Computed values

When the aqueous conversion of [Cu(C7H3NO4)(H2O)]⁻ (distorted T-shaped, singlet, ligand bound by 1 carboxyl O and 1 ring N) to [Cu(C7H3NO4)(H2O)]⁻ (square planar, singlet, ligand bound by 2 carboxyl O and 1 ring N) (ligand, in any protonation state: dipicolinate) is calculated with ωB97M-V/SMD//B3LYP-D4 with no outer waters (remark: not checked against measurements), the standard Gibbs energy change at 25 °C is -2.3 kJ/mol.

When S-substituted GaAs (F-43m, 3.12% S occupancy on the As site, 6.9×10²⁰ cm⁻³) (periodic neutral impurities, r2SCAN lattice of the undoped host, spin-orbit coupling neglected) is calculated with TASK on r2SCAN geometries (remark: not checked against measurements; the sampled k-points may miss some valleys), the Fermi level above the conduction band edge is 0.683 eV.

When the reaction Hf(NEtMe)4 → HfC12H32N4(H)* (in which the surface's O-H bond parts, with what it took from the surface in brackets; Hf(NEtMe)4 = tetrakis(ethylmethylamido)hafnium) at a full inhibitor layer of (dimethylamino)trimethylsilane (bound by SiMe3(NMe2) + H* → SiC3H9* + C2H7N; 2.5 per nm²) on amorphous HfO2 with 6.7 OH per nm² (1.19 nm² cell) is calculated with r2SCAN+rVV10 (remark: an unconfirmed saddle; one patch of a glass that a learned potential made), the reacting N-H distance at the transition state is 1.34 Å, the reacting O-H distance at the transition state is 1.20 Å and the reacting Hf-O distance at the transition state is 4.48 Å.

When the electron-induced dipolar dissociation of gaseous HfF<sub>2</sub>Cl into Cl⁻ and HfF<sub>2</sub>⁺ is calculated with PBE0-D3(BJ)//ωB97X-D3(BJ) (remark: not checked against measurements), the thermochemical threshold energy at 0 K is 9.24 eV.

We ran r2SCAN+rVV10 on NaCl-type GaN with 8.33% Mg and 8.33% Si substitution on the cation sublattice (fully relaxed Ga<sub>40</sub>Mg<sub>4</sub>Si<sub>4</sub>N<sub>48</sub> supercell, one special quasi-random structure) (remark: this method missed its lab check) and found that its energy relative to the wurtzite phase is 764.0 meV per formula unit.

When a C atom (in CO; bonded to O, and to Ni of the surface) of reacted Mo(CO)6 (split into C5MoO5 (on Al and Ni) and CO (on Ni)) on clean (110) surface of NiAl (adsorbate coverage of 1.08 per nm²) is calculated with r2SCAN ΔSCF on r2SCAN+rVV10 geometries (remark: its lab check passed, but had no case like this; other products may be lower), the core-level C 1s binding energy (from the Fermi level, calibrated to one measured line) is 286.15 eV.

When (cyclopentadienyl)tris(dimethylamido)hafnium adsorbed on a full inhibitor layer of CF3COOH (bound by CF3COOH + NH2* → C2O2F3* + NH3; 3.4 per nm²), less one molecule per cell, on amorphous Si<sub>3</sub>N<sub>4</sub> with 4.3×10¹⁴ cm⁻² NH<sub>2</sub> and 4.3×10¹⁴ cm⁻² NH (1.16 nm² periodic slab, gas held at 10 Pa) is calculated with transition-state theory on rev-vdW-DF2//r2SCAN+rVV10 (remark: not checked against measurements; one patch of a glass that a learned potential made; the slab has a lower form; with estimated vibrations), the log10 of the equilibrium fractional coverage by the intact molecule, ignoring reactions (250 °C) is -7.6.

When the clean Mo(110) surface (surface unit cell of 0.84 nm²) is calculated with r2SCAN+rVV10, the work function is 4.66 eV.

We ran RPBE//rev-vdW-DF2 on scission of surface-bound Ru(PF<sub>3</sub>)<sub>5</sub> into surface-bound Ru(PF<sub>3</sub>)<sub>4</sub> and PF<sub>3</sub> on Ru(0001) predosed with I to 2.5 atoms/nm² (1.59 nm² surface supercell) (remark: the layer has a lower arrangement that the search missed; the search may have missed a lower arrangement of the layer; the saddle is mainly another motion than the bond's breaking; a reactant or product has no intact minimum; further bonds break past the saddle; the reactant is unbound in this method, so this means little) and found that its activation barrier from the adsorbed reactant is 1.72 eV.

We ran r2SCAN+rVV10 on boron-doped wurtzite AlN (8.33% of cation sites) ((0001) epitaxial film, +3% biaxial strain, alloy modeled by one Al<sub>44</sub>B<sub>4</sub>N<sub>48</sub> SQS) and found that its mean Born effective charge of Al (perpendicular to c) is 2.54 e, its mean Born effective charge of Al (along c) is 2.75 e, its mean Born effective charge of B (perpendicular to c) is 2.43 e, its mean Born effective charge of B (along c) is 2.30 e, its mean Born effective charge of N (perpendicular to c) is -2.53 e and its mean Born effective charge of N (along c) is -2.72 e.

When an O atom (bonded to 1 In and 2 Ga at 1.85 to 2.23 Å) in reduced-density amorphous InGaZnO<sub>4</sub> (ρ = 4.75 g cm⁻³) (pristine structure from quench run 7) is calculated with HSE06 on r2SCAN geometries (remark: such values missed their lab check; a learned potential made the glass), the quadrupole coupling C_Q of ¹⁷O is 5.12 MHz.

We ran HSE06 on r2SCAN geometries on an O atom (neighbours Zn at 1.98 Å (which has 4 O), In at 2.11 Å (6 O), In at 2.13 Å (4 O), Zn at 2.26 Å (5 O); 2.56 Å from the defect) at an O vacancy (charge +1; the missing O was bonded to 4 In; nearest metals In at 1.9 Å, In at 2.0 Å, In at 2.5 Å, Zn at 2.9 Å and In at 3.0 Å) in non-crystalline In-Zn oxide of metal composition In:Zn = 1:2 (remark: not checked against measurements; a learned potential made the glass; it may ionize in a larger cell; this form is never the stable one in HSE06) and found that its isotropic ¹⁷O hyperfine coupling is -71.1 MHz, its principal ¹⁷O hyperfine value (smallest in size) is -59.5 MHz, its principal ¹⁷O hyperfine value (middle in size) is -59.6 MHz and its principal ¹⁷O hyperfine value (largest in size) is -94.2 MHz.